DFT results

- delta′-Ti2N, vanadium substitutional on titanium, V doping level: 5%: BLYP density of states within about 0.4 eV of the Fermi level 0.532 states/eV per atom